{"formula": "solid Hf(C15H39N4Si3)(NHtBu) (C15H39N4Si3 has SMILES C[Si](C)(C)[N-]CCN(CC[N-][Si](C)(C)C)CC[N-][Si](C)(C)C)", "case": "molecular crystal, space group Cc, 2 formula units per primitive cell, hypothetical packing copied from the Zr analogue, an ordered model of a disordered crystal", "xc": "rev-vdW-DF2", "density [g/cc]": 1.452, "cell edge length parallel to the unique axis [Å]": 20.396, "Γ-point frequency of the lowest optical branch [cm^-1]": 26}
{"formula": "rutile SnO2", "sg": "P42/mnm", "case": "interstitial Fe, in the lowest form on its migration path", "xc": "GGA-PBEsol", "remark": "not checked against measurements", "relaxation volume in charge state +3 with the Fermi level at the valence band maximum [Å3]": 10.4, "Ω_rel for q = +3 with E_F at the conduction-band minimum [Å3]": 36.2}
{"formula": "an Al vacancy near the interface of Si3N4 on the polar faces of Al0.25Ga0.75N", "case": "1.4 Å into the Al0.25Ga0.75N from interface 2, the N face, (000-1), of Al0.25Ga0.75N against Si3N4, at a site bonded to 4 N", "xc": "HISS", "remark": "one site in one model; includes a wider rearrangement of the stack; the same calculation in HSE06 missed its lab check", "effective U for charge state +2 [eV]": -0.26}
{"formula": "TiO* dissociation to Ti* + O* at the N/Ti-terminated TiN(100) surface", "xc": "harmonic transition-state theory on rev-vdW-DF2", "remark": "this method missed its lab check on barriers", "log10(k_1/s⁻¹), forward step, T = 200 °C": -12.5, "log10(k_1/s⁻¹), forward step, T = 300 °C": -8.1, "log10(k_1/s⁻¹), forward step, T = 400 °C": -5.0, "log10 k_b (s⁻¹ per site, unit coverages) at 300 °C": 11.0}
{"formula": "non-crystalline In-Zn oxide of metal composition In:Zn = 2:1", "case": "12 O atoms (those within 4 Å of the defect) at an O vacancy holding one H (charge +1; as H on metal; the missing O was bonded to 3 In; nearest metals In at 2.0 Å, In at 2.3 Å, In at 3.4 Å, In at 3.6 Å and In at 3.8 Å)", "xc": "r²SCAN", "remark": "not checked against measurements; a learned potential made the glass; without the cell's charged background, about 0.2 eV higher per unit of positive charge", "average initial-state O 1s core-level binding energy shift relative to the same atoms in the defect-free structure [eV]": -0.01}
{"formula": "wurtzite GaN", "sg": "P6_3mc", "case": "complex of boron at the gallium position and manganese at the gallium position, charge -1, spin 5/2, about C1 symmetry, nucleus: Ga with 4 N at 1.90 to 1.96 Å, 3.24 Å from the atom with the most spin", "xc": "HSE", "remark": "the isotropic part lacks core polarization", "⁶⁹Ga isotropic hyperfine coupling [MHz]": 9.15, "axial hyperfine coupling constant b of ⁶⁹Ga (with A∥ = a + 2b) [MHz]": 0.58}
{"formula": "MgF2 (110)", "case": "reaction Mg* + N2H4(g) → Mg(N2H4)* at a top Mg atom (originally bonded to 5 F), periodic surface cell, 1.58 nm² in area", "xc": "rev-vdW-DF2//r2SCAN+rVV10", "remark": "not checked against measurements", "reaction energy of the ligand's uptake [eV]": -1.94}
{"formula": "Cd-doped Ge (Fd-3m, 3.12 at.% substitutional Cd, 1.4×10²¹ cm⁻³)", "case": "periodic charge-neutral doping, pristine r2SCAN lattice constants, SOC not included, using the L-valley conduction band edge", "xc": "r²SCAN", "remark": "not checked against measurements", "valence band maximum minus Fermi energy for the pristine crystal with an equal number of holes in the rigid-band picture [eV]": 0.729, "Fermi-level density of states N(E_F) for the same number of holes in rigid host bands [per eV per cm³]": 6.9e+21}
{"formula": "clean Ni(111)", "case": "ordered monolayer of the sulfonic acid C8H18O3S (R-SO3H → RSO3* + ½ H2, R = octyl), 3.85 molecules/nm², 1 per cell", "xc": "r2SCAN+rVV10 on rev-vdW-DF2 geometries", "remark": "this kind of calculation missed its lab check; such changes were mostly too negative", "Φ_coated − Φ_uncoated [eV]": -0.31}
{"formula": "bare monoclinic ZrO2(-111)", "case": "C atom (bonded to 3 H and N; one of 6 alike) of intact adsorbed ZrCp(NMe2)3, coverage 0.75 per nm²", "xc": "r2SCAN ΔSCF on r2SCAN+rVV10 geometries", "remark": "not checked against measurements", "C 1s core-level shift (CLS) referenced to C with 3 H and one N as bonded neighbors in an isolated ZrCp(NMe2)3 molecule [eV]": -0.22, "initial-state part of the C 1s shift (relative to C bonded to 3 H and N in gaseous ZrCp(NMe2)3) [eV]": 0.97, "final-state contribution to the C 1s core-level binding-energy shift relative to C bonded to 3 H and N in gas-phase ZrCp(NMe2)3 [eV]": -1.19}
{"formula": "interstitial H at the coincidence interface of C54 TiSi2(001) with N-terminated wurtzite AlN(000-1)", "case": "one solute atom per 0.79 nm², matched at 4:9 surface cells, rotated by 0.1°, AlN strained by 2.5% and 1.9%, with a the shortest axis and c the longest", "xc": "GGA-PBEsol", "remark": "the same calculation in r2SCAN missed its lab check; an idealized interface, with no sites tried inside the AlN; on the faces it's nearly two separate defects; the conductor would break within itself first; the fracture surfaces are metastable; includes a transfer of charge that parted faces wouldn't have", "Rice-Wang strengthening energy per solute atom (positive = strengthening, negative = embrittling), solute remaining on the AlN surface [eV]": -2.22}
{"formula": "gas-phase ligand-exchange reaction SnCl2 + SiH(CH3)3 → SnHCl + SiCl(CH3)3", "xc": "transition-state theory with Eckart tunneling on ωB97M-V//ωB97X-D3(BJ)", "remark": "not checked against measurements", "decadic logarithm of the reaction rate constant in cm³ per molecule per second at 100 °C in the high-pressure limit": -23.8, "decadic logarithm of the reaction rate constant in cm³ per molecule per second at 200 °C in the high-pressure limit": -21.9, "decadic logarithm of the reaction rate constant in cm³ per molecule per second at 300 °C in the high-pressure limit": -20.7, "decadic logarithm of the reaction rate constant in cm³ per molecule per second at 400 °C in the high-pressure limit": -19.8}
{"formula": "beta-Si3N4", "case": "complex of boron at the silicon position and carbon at the silicon position, total magnetic moment 1 μB for q = 0 and 0 μB for q = -1, metastable configuration at q = -1", "xc": "r²SCAN", "remark": "the pair isn't bound at some charges; such barriers missed their lab check, and real ones can be far lower", "classical activation energy for electron capture at charge 0, from the CC diagram [eV]": 2.41}
{"formula": "α-cristobalite SiO2(101) with OSiMe3 and OH coverages of 2.4 and 2.4 nm⁻²", "case": "C atom (in a molecule with no bond to the surface; bonded to 3 H and C; one of 2 alike) of intact adsorbed ZnEt2, surface coverage 0.61 nm⁻²", "xc": "r2SCAN+rVV10", "remark": "one of several forms of this termination", "shortest C–H bond [Å]": 1.09, "longest C-H bond distance [Å]": 1.10, "C–C bond length [Å]": 1.53, "height z (z = 0 at the top heavy atom of the adsorbate-free surface) [Å]": -1.3}
{"formula": "gas-phase ligand-exchange reaction InH2(CH3) + BH3 → InH3 + BH2CH3", "xc": "ωB97M-V//ωB97X-D3(BJ)", "remark": "not checked against measurements", "enthalpy change from reactants to products at 298 K [kJ mol⁻¹]": -37.2, "Gibbs free energy of the products relative to the reactants at 100 °C and 1 bar [kJ mol⁻¹]": -35.7, "Gibbs free energy of the products relative to the reactants at 200 °C and 1 bar [kJ mol⁻¹]": -35.6, "Gibbs free energy of the products relative to the reactants at 300 °C and 1 bar [kJ mol⁻¹]": -35.5, "Gibbs free energy of the products relative to the reactants at 400 °C and 1 bar [kJ mol⁻¹]": -35.5}
{"formula": "Mo3Al", "sg": "Pm-3n", "case": "cobalt diffusion via vacancies, Mo-site substitutional–vacancy pair, vacancy also on the Mo site", "xc": "r²SCAN", "remark": "this method missed its lab check; an upper bound", "activation energy of diffusion at a fixed vacancy concentration [eV]": 2.66}